Formula & System & Method & Remark & Harmonic wavenumber (intensity-weighted mean) [cm-1] \\
\hline
α-cristobalite SiO2(101) with 4.9 single silanols per nm² & band of the O-H stretch of weakly hydrogen-bonded OH bonded to Si (3 modes per cell) at the reacting site after the step O-SiMe3* + WF6 → O-WF5* + SiMe3F (earlier: SiMe3(NMe2) binds at O-H and loses NMe2 as HNMe2), 1.6 nm² cell & rev-vdW-DF2 & such values missed their lab check in r2SCAN+rVV10; the product may have lower forms & 3619 \\